Computed values

Al₄GaAu₃Ba₂ in P4̄m2
functional: r²SCAN
unscreened intraband plasma energy: 4.29 eV
lowest bare plasma energy over all polarisations: 2.53 eV
lowest plasmon frequency: 11.50 eV
LSPR quality factor −ε′/ε″ (λ = 633 nm): 0.53
solar absorptivity of the opaque material: 37 %
fraction of daylight transmitted by a 10-nm-thick film: 29 %

Zr₂SrSe₄ in Cmcm
functional: r2SCAN+rVV10
L* (CIELAB colour): 60
CIELAB a* (+ red, − green): -1
colour coordinate b*: -2
colour coordinate C* (CIELAB): 2

AgIn2AsTe2 in I-4m2
functional: HSE06
calculated energy gap: 0.52 eV

C₄H₉ClN₂ in C2/c
functional: r2SCAN+rVV10 shifted to the HSE06 gap
E_onset (direct absorption, α = 1/μm): 5.79 eV
calculated onset–gap separation (E_onset − E_gap): 0.10 eV
E_onset (direct absorption, α = 10/μm): 6.35 eV
absorption coefficient at 589 nm from direct transitions: 0.00 per μm
ideal solar cell efficiency for a 0.5 μm thick absorber with direct absorption only: 0.0 %

Sc4SbS3 in P63/mmc, 121Sb Mössbauer spectrum
functional: r²SCAN
Sb Mössbauer shift δ (w.r.t. InSb): 1.26 mm/s
antimony nuclear quadrupole coupling e²Qq: 1.64 mm/s
principal EFG component Vzz at the Sb site: -3.75 ×10²¹ V/m²
Sb quadrupolar asymmetry parameter ηQ: 0.00

C8H10Cu2F4N4O2 in P21/c
functional: r2SCAN+rVV10
formation enthalpy: -0.57 eV per atom

PdRhSr₃ in P2₁/c
functional: r²SCAN
first-neighbor distance r(Rh–Rh): 2.59 Å
first-neighbor distance r(Pd–Pd): 2.82 Å
closest Sr–Rh contact distance: 3.02 Å
closest Sr–Pd contact distance: 3.13 Å

RuCo₂Zr₈ in C2/m
functional: r²SCAN
modulus of elasticity in shear: 37.4 GPa
Young's modulus: 101 GPa
Poisson's ratio σ: 0.36
D_calc: 7.25 g/cm³
B: 117 GPa
elastic anisotropy (universal index): 0.40

CsNaHgSe in P4/nmm
functional: r2SCAN+rVV10
Fermi-level DOS including spin-orbit effects: 0.08 per eV per atom

BaGe(IO3)6 in R3
functional: r²SCAN
principal EFG component Vzz at the Ba site: 9.14 ×10²¹ V/m²
Ba quadrupolar asymmetry parameter ηQ: 0.00
unsigned quadrupole coupling constant (QCC) of Ba: 52.1 MHz
highest zero-field quadrupole resonance frequency of the Ba nuclei: 26.1 MHz
principal EFG component Vzz at the Ge site: 0.134 ×10²¹ V/m²
Ge quadrupolar asymmetry parameter ηQ: 0.00

PtLiKBr₆ in P312
functional: r2SCAN+rVV10
energy offset between the first and second valence bands: 0.06 eV

YCuGa2 in R-3m
functional: r²SCAN
reflectance dip wavelength: 480 nm
dip reflectance: 38 %

Mg6RhAg5 in Immm
functional: r²SCAN
avg. Bader charge (Mg): 1.56 e
avg. Bader charge (Rh): -2.34 e
avg. Bader charge (Ag): -1.41 e

Cs2BaIn2Br6 in C2/m
functional: r2SCAN+rVV10
unsigned quadrupole coupling constant (QCC) of Ba: 31.9 MHz
highest zero-field quadrupole resonance frequency of the Ba nuclei: 15.9 MHz
principal EFG component Vzz at the In site: -5.82 ×10²¹ V/m²
In quadrupolar asymmetry parameter ηQ: 0.76
unsigned quadrupole coupling constant (QCC) of In: 109 MHz
highest zero-field quadrupole resonance frequency of the In nuclei: 17.2 MHz

NbTaP₂ in Imm2
functional: r²SCAN
remark: metallic, and in good metals electrons carry most of the heat
B/G ratio: 1.67
compressional wave velocity: 6.47 km/s
shear wave velocity: 3.73 km/s
mean acoustic wave velocity: 4.14 km/s
ΘD: 491 K
minimum phonon thermal conductivity: 1.2 W m-1 K-1

Ca2Pd3Al9 in C2/c
functional: r²SCAN
occupation n_4d per Pd atom: 9.3
occupied Pd 4d band centre relative to EF: -4.37 eV
occupation n_3p per Al atom: 2.3
occupied Al 3p band centre relative to EF: -3.46 eV

Sr2Sn(OH)8 in P21/c
functional: r²SCAN
11 component of the elastic stiffness tensor in Voigt notation: 99.4 GPa
12 component of the elastic stiffness tensor in Voigt notation: 35.0 GPa
13 component of the elastic stiffness tensor in Voigt notation: 34.0 GPa
22 component of the elastic stiffness tensor in Voigt notation: 103 GPa
23 component of the elastic stiffness tensor in Voigt notation: 41.8 GPa
33 component of the elastic stiffness tensor in Voigt notation: 108 GPa

C₉H₈MnO₈ in P1̄
functional: r2SCAN+rVV10
occupation n_2p per O atom: 4.8
mean energy of the filled oxygen 2p states measured from the valence band edge: -5.11 eV

SnZrSe₃ in Pnma
functional: r2SCAN+rVV10
bulk modulus: 28 GPa

FeZn2Al in I4/mmm
functional: r²SCAN
principal EFG component Vzz at the Al site: 2.54 ×10²¹ V/m²
Al quadrupolar asymmetry parameter ηQ: 0.00
unsigned quadrupole coupling constant (QCC) of Al: 9.01 MHz
highest zero-field quadrupole resonance frequency of the Al nuclei: 2.70 MHz

Cd₃AgCa₄ in R3̄m
functional: r²SCAN
avg. Bader charge (Ca): 1.32 e
avg. Bader charge (Ag): -1.41 e
avg. Bader charge (Cd): -1.29 e

cuspidine-type Ga₂Nd₄O₉
functional: r²SCAN
remark: 4f levels left out
calculated min. direct gap: 4.14 eV

C12H22Br2MgN10O6 in P-1
functional: HSE06
calculated energy gap: 3.86 eV

Cu₃Ca₂P₄ in Ibam
functional: r²SCAN
interband imaginary permittivity ε″ at 0.5 eV: 16
interband imaginary permittivity ε″ at 0.75 eV: 5.7
interband imaginary permittivity ε″ at 1 eV: 3.5
interband imaginary permittivity ε″ at 1.25 eV: 4.7
interband imaginary permittivity ε″ at 1.5 eV: 7.3
interband imaginary permittivity ε″ at 2 eV: 10

Ga₄Rh₅V in Cmmm
functional: r²SCAN
mean Bader basin volume V_Bader of V: 10.2 Å³
mean Bader basin volume V_Bader of Rh: 16.6 Å³
mean Bader basin volume V_Bader of Ga: 10.7 Å³

Ir₃Ni₃Ta₂ in Pmmm
functional: r²SCAN
average volume per atom: 13.5 Å³ per atom

Au₂Ag₃Sr₈ in Cmmm
functional: r²SCAN
Fermi-level DOS including spin-orbit effects: 0.90 per eV per atom

K2Os(NO)(NO2)2Cl3 in P21/m
functional: r²SCAN
occupation n_3p per Cl atom: 5.5
mean energy of the filled chlorine 3p states measured from the valence band edge: -1.93 eV
occupation n_2p per O atom: 4.4
mean energy of the filled oxygen 2p states measured from the valence band edge: -3.96 eV

BaIn6 in Cmcm
functional: r²SCAN
formation enthalpy: -0.33 eV per atom

Li2CaMg2Si2 in R-3m
functional: r²SCAN
average volume per atom: 19.8 Å³ per atom

MgSrF₄ in Cmc2₁
functional: r2SCAN shifted to the HSE06 gap
n (E ∥ a, λ = 589 nm): 1.44
refractive index along the b axis at 589 nm: 1.43
refractive index along the c axis at 589 nm: 1.44

NaBiGeO4 in Pnma
functional: r²SCAN
E_hull: 1 meV atom⁻¹
cohesive energy per atom: 4.37 eV per atom
D_calc: 5.98 g/cm³
formation energy per atom including spin-orbit coupling: -1.641 eV per atom